Within RPBE//rev-vdW-DF2, CH2CHO(ads) on Ru(0001) (remark: the same calculation in rev-vdW-DF2 missed its lab check) is found to have an E_form (ref. CH4(g), H2O(g), H2(g)) of 2.70 eV.
(CH3)3CNH(ads) on Mo(111) was studied in RPBE//rev-vdW-DF2 (remark: the same calculation in rev-vdW-DF2 missed its lab check), where its E_form (ref. CH4(g), NH3(g), H2(g)) equals 2.85 eV.
O_i in a-InGaZnO4 (quench rate 270 K/ps) (at a site where it rests at charge 0 as a peroxide ion, with O bonded to Ga at 2.10 Å, In at 2.19 Å, Ga at 2.28 Å, and O bonded to In at 2.22 Å, In at 2.24 Å, Fermi level at the conduction band minimum, against ½O2) was studied in DFT-HSE06 (remark: a learned potential made the glass; not checked against measurements, and a related check on crystals missed; a single hole may be bound too weakly; one site in one model; includes a lasting rearrangement of the glass), where its charged-state formation energy (q = -1) equals 0.06 eV.
CF3CO adsorbed on Ir(111) was studied in optB88-vdW//rev-vdW-DF2 (remark: the same calculation in rev-vdW-DF2 missed its lab check), where its ΔE_form (ref. H2O(g), CH4(g), HF(g), H2(g)) equals 3.49 eV.
CH3N(CH)CH3(ads) on Rh(111) was studied in optB88-vdW//rev-vdW-DF2 (remark: the same calculation in rev-vdW-DF2 missed its lab check), where its E_form (ref. CH4(g), NH3(g), H2(g)) equals 1.97 eV.